DFT results

We ran r2SCAN meta-GGA on SrPb3F8 in I4/mmm and found that its energy spacing of the two uppermost valence bands is 0.00 eV.